Computed values

- IrAl (space group P3m1), neutral Al vacancy (site 3 of 4), under -3% of biaxial strain in the (0001) plane, 32-atom cell, Al-rich: DFT-r2SCAN (remark: doubtful: it includes the strain energy of another functional's geometry) E_f 1.6 eV